Q: What does r²SCAN give for ZrGeSi (space group Cmcm)?
A: The density is 6.07 g/cm3, the decomposition energy ΔE_d (compound minus competing phases) is 8 meV per atom, the E_coh per atom is 5.39 eV per atom and the DOS at E_F is 0.20 per eV per atom.

Q: What does HSEsol give for monoclinic Sr8Ca15YSb16 (space group Cm, monoclinic)?
A: The density is 3.93 g/cm3 and the decomposition energy ΔE_d (compound minus competing phases) is 28 meV per atom.

Q: What does r²SCAN give for tetragonal CuAlSiO4 (space group I-4, tetragonal) (non-spin-polarized)?
A: The density is 3.66 g/cm3 and the E_coh per atom is 5.82 eV per atom.

Task: estimate the r²SCAN+rVV10 result for hexagonal CaIn2 (space group P6_3/mmc, hexagonal).
Answer: density 5.62 g/cm3, decomposition energy ΔE_d (compound minus competing phases) -116 meV per atom, E_coh per atom 3.10 eV per atom and DOS at E_F 0.12 per eV per atom

Q: What does r²SCAN+U give for Mg3MnO4 (space group Cmmm)?
A: The density is 4.08 g/cm3 and the decomposition energy ΔE_d (compound minus competing phases) is 21 meV per atom.

Q: What does HSE06 give for triclinic Cu8Ti15TaO40 (space group P1, triclinic)?
A: The density is 4.97 g/cm3 and the decomposition energy ΔE_d (compound minus competing phases) is 68 meV per atom.

Task: estimate the r²SCAN result for trigonal Sr7YAl16Si16O64 (space group P-3, trigonal).
Answer: density 3.06 g/cm3, decomposition energy ΔE_d (compound minus competing phases) 35 meV per atom, E_coh per atom 6.41 eV per atom and DOS at E_F 0.06 per eV per atom

Q: What does r²SCAN give for Ni3RhSi8 (space group Pm-3m)?
A: The density is 5.18 g/cm3, the decomposition energy ΔE_d (compound minus competing phases) is -2 meV per atom, the E_coh per atom is 5.13 eV per atom and the DOS at E_F is 0.15 per eV per atom.